intermetallic Pd7Cd (space group Fm-3m, no. 225), [110] axis strained by +2.4%, remaining dimensions unchanged
functional: r2SCAN+D3(BJ)
theoretical band gap: 0.00 eV